## exchange reaction WOCl4(g) + AlI3(g) → WOCl3I(g) + AlClI2(g)
PW6B95-D3(BJ) on a saddle from the learned potential OrbMol-v2 results
remark: not checked against measurements; DFT didn't confirm this saddle
electronic energy of the singlet transition state relative to the separated reactants: -22.0 kJ mol⁻¹

## a 6-atom Cu cluster on TiN(111), with a full layer of O in the places of the next N, unreacted with the surface
r²SCAN+rVV10 results
remark: this method missed its lab check; an idealized termination; the flat form isn't level
energy of the heaped or upright form less the flat-lying form: -0.94 eV

## tetragonal HfO2:Y,Nb (P42/nmc, 3.12% Y and 3.12% Nb relative to all cations), zero external stress, random alloy modelled by one Hf30YNbO64 SQS
r2SCAN meta-GGA results
remark: the same calculation in r2SCAN+rVV10 missed its lab check
energy relative to the polar orthorhombic Pca2_1 phase: 69.2 meV per formula unit

## am-TaC, spin-unpolarized, bonds defined by d ≤ r_cov(A) + r_cov(B) + 0.45 Å
r2SCAN meta-GGA results
remark: a learned potential made the glass
C-C partial coordination number: 0.33
average number of Ta neighbors per C atom: 5.36
average number of C neighbors per Ta atom: 5.36
Ta-Ta partial coordination number: 10.55

## clean Si0.5Ge0.5(100)-p(2×2) with buckled dimers, reaction SiH3Cl → SiH3* + Cl*, A = 1.22 nm², P = 10 Pa
transition-state theory on r²SCAN+rVV10 results
remark: this method missed its lab check on sticking probabilities; a lower path may exist; no saddle was found; one random arrangement of the alloy
base-10 logarithm of the per-site forward rate in s⁻¹ at 250 °C, assuming no reverse reaction: 4.5

## amorphous Si3N4 with surface densities of 4.3 NH2 and 4.3 NH per nm², reaction [C5H9O2]* + HfCl4 → Cl* + [C5H9O2]HfCl3 at a full inhibitor layer of pivalic acid (bound by tBuCOOH + NH2* → C5H9O2* + NH3; 3.4 per nm²), less one molecule per cell,, 1.16 nm² surface unit cell
optB88-vdW//r²SCAN+rVV10 results
remark: not checked against measurements; its edge-sharing tetrahedra may be unusually reactive; one patch of a glass that a learned potential made; the slab has a lower form
reaction energy from the separated reactants to the adsorbed products: -0.54 eV
net reaction energy with reactants and products at infinite separation: 0.26 eV

## HCHO adsorbed on Si-terminated PtSi(011) (axes b < a < c)
optB88-vdW//rev-vdW-DF2 results
remark: the same calculation in rev-vdW-DF2 missed its lab check on binding energies
harmonic free energy of adsorption at 10 Pa and 200 °C: -0.68 eV
harmonic free energy of adsorption at 10 Pa and 300 °C: -0.42 eV
harmonic free energy of adsorption at 10 Pa and 400 °C: -0.16 eV

## HCl adsorbed on hydroxylated monoclinic HfO2(-111), with 2.3 terminal OH, 2.3 bridging OH and 2.3 H2O per nm², coverage 0.76 per nm², intact
r²SCAN+rVV10 results
remark: at best metastable, as a reacted form is lower in r2SCAN+rVV10
closest H···O hydrogen-bonding contact, adsorbate Cl-H as donor: 1.63 angstrom
largest change in Cl–H bond distance upon adsorption: 0.063 angstrom

## As4 Ba1 Cu8 [#87], r2SCAN lattice parameters and atomic positions
HSE06 + Boltzmann transport with a constant mean free path results
remark: not checked against measurements
transverse orbital magnetoresistance Δρ/ρ at Bλ = 100 T nm (averaged over three axes): 2.6 %
transverse orbital magnetoresistance Δρ/ρ at Bλ = 1000 T nm (averaged over three axes): 55 %
longitudinal orbital MR ratio [ρ(B) − ρ(0)]/ρ(0) at Bℓ = 100 T nm, three-axis mean: 1.4 %
longitudinal orbital MR ratio [ρ(B) − ρ(0)]/ρ(0) at Bℓ = 1000 T nm, three-axis mean: 26 %

## antipolar orthorhombic (Pbca) HfO2 with Ce on 12.5% of the cation sites, with the dopants filling adjacent cation planes in turn, normal to the polar phase's b axis, stress-free, Hf28Ce4O64 cell
DFT-LDA results
remark: not checked against measurements
energy relative to the polar orthorhombic Pca2_1 phase: -10.4 meV per formula unit

## SiC(CH3)(NCH3)2/Co(0001) adsorption system
optB88-vdW//rev-vdW-DF2 results
remark: the same calculation in rev-vdW-DF2 missed its lab check; some starts fell apart, so it may be short-lived
E_f (vs. CH4(g), NH3(g), SiH4(g), H2(g)): 3.53 eV

## aqueous [SnF2(H2O)] complex, distorted trigonal pyramidal, singlet
ωB97M-V/SMD//B3LYP-D4 with no outer waters results
WBI(Sn–F): 0.50
Wiberg bond order between Sn and coordinated water: 0.30

## otherwise H-passivated 4H-SiC(000-1) surface with bilayer-high steps, reaction PH3(g) → PH2* + H* (dissociative adsorption; PH2 goes to the Si atom and H to the C atom) at an atom of a step's edge and a top atom bonded to it (bare Si and bare C), surface cell area 2.62 nm²
r²SCAN+rVV10 results
Bader charge of reacting C (TS): -2.68 e
Bader charge of reacting Si (TS): 2.78 e
Bader charge of reacting P (TS): 0.83 e
Bader charge of reacting H (TS): 0.06 e

## clean molybdenum (110) surface, trimethylgallium adsorbed, 1.12 nm² surface unit cell
transition-state theory on rev-vdW-DF2//r²SCAN+rVV10 results
remark: this method missed its lab check on desorption; a lower, reacted state exists
Arrhenius activation energy of molecular desorption at 250 °C: 1.64 eV
log10 of the rate coefficient for molecular desorption in s⁻¹ at 150 °C: -0.3
log10 of the rate coefficient for molecular desorption in s⁻¹ at 250 °C: 3.5
log10 of the rate coefficient for molecular desorption in s⁻¹ at 350 °C: 6.0
log10 of the rate coefficient for molecular desorption in s⁻¹ at 450 °C: 7.8

## rutile SnO2 [#136], V(Sn)-H(i) pair, charge -2, spin 1/2, about C1 symmetry, nucleus: Sn with 6 O at 2.02 to 2.07 Å, 2.07 Å from the atom with the most spin
r²SCAN on HSE06 geometries results
remark: the isotropic part lacks core polarization
a_iso(¹¹⁹Sn): 246 MHz
axial component b of the tin-119 hyperfine tensor (A∥ = A_iso + 2b): 5.64 MHz

## amorphous SiO2 with 4.1 OH per nm², tricarbonyl(trimethylenemethane)ruthenium adsorbed on a full inhibitor layer of pivalic acid (bound by tBuCOOH + OH* → C5H9O2* + H2O; 2.8 per nm²), 1.45 nm² cell, gas at 10 Pa
transition-state theory on rev-vdW-DF2//r²SCAN+rVV10 results
remark: not checked against measurements; one patch of a glass that a learned potential made; the slab has a lower form; with estimated vibrations
log10 of the equilibrium fractional coverage by the intact molecule at 250 °C, ignoring reactions: -9.1

## amorphous Ga-Zn oxide (Ga:Zn = 1:1), O atom (bonded to 1 Ga and 3 Zn at 1.94 to 2.10 Å), defect-free, quenched sample 1
r²SCAN with semicore states results
remark: such values missed their lab check; a learned potential made the glass
¹⁷O C_Q: -4.92 MHz

## Ti-O bond scission by aqueous OH⁻ in Ti(OH)3-OSi(OH)3 (a model cluster for Ti silicate), 3 additional explicit water molecules, 1 M etchant, hydrolysis
ωB97M-V/SMD//B3LYP-D4 results
remark: this method missed its lab check; the vibrations don't confirm a saddle; includes the metal's uptake of water; the metal may hold too few waters; forms with a further bridge, which can be much lower, were left out
activation free energy ΔG‡ for breaking the Ti-O bond at 25 °C (referenced to infinitely separated reactants): -14.0 kJ mol⁻¹

## wurtzite GaN with 16.7% Yb on the cation sublattice, zero external stress, random alloy modelled by one Ga40Yb8N48 SQS
r2SCAN meta-GGA results
remark: not checked against measurements
c-axis longitudinal acoustic velocity with piezoelectric stiffening: 6.65 km/s

## pair of neutral He and Li atoms in vacuum, lowest electronic state found, relative to the separated-atom limit
scalar-relativistic PBE0 results
remark: not checked against measurements
E_int at R = 0.25 Å: 137.5 eV
E_int at R = 0.3 Å: 101.6 eV
E_int at R = 0.35 Å: 77.32 eV
E_int at R = 0.4 Å: 59.83 eV
E_int at R = 0.45 Å: 46.68 eV
E_int at R = 0.5 Å: 36.55 eV

## Mo(NH2)F5* dissociation to Mo(NH)F5* and H* on the Mo/N termination of β-Mo2N(001)
r²SCAN+rVV10//rev-vdW-DF2 results
remark: the same calculation in rev-vdW-DF2 missed its lab check; may include the slab's own magnetism
energy barrier for the surface reaction from the adsorbed initial state: 1.45 eV

## Si, C(i)-O(i) pair, total magnetic moment 1 μB for q = +1 and 0 μB for q = 0
DD-r²SCAN + one-dimensional multiphonon theory with HSE06 coupling results
remark: other routes probably dominate; such values missed their lab check badly, and real capture can be far faster
direct MPE electron capture cross section at 300 K (initial charge +1): 1.5e-22 cm²
direct multiphonon hole capture cross-section at 300 K, charge state 0: 7.2e-17 cm²

## gas-phase ion-pair formation e⁻ + Mo(allyl)(CO) → Mo(allyl)⁻ + CO⁺ + e⁻
ωB97M-V//ωB97X-D3(BJ) results
remark: not checked against measurements; a ground state's spin is unsure
thermochemical threshold at 0 K: 15.09 eV

## Ru(0001) bearing 4.0 terrace F per nm², etch step *RuF3 + *F → RuF4(g) (the Ru is an adatom, and takes F from the terrace), surface unit cell of 1.01 nm²
r²SCAN+rVV10 results
remark: not checked against measurements; a higher saddle may lie on the way; the open-shell product is less sure
overall energy barrier, desorption included (largest energy rise from any state to any later state): 4.46 eV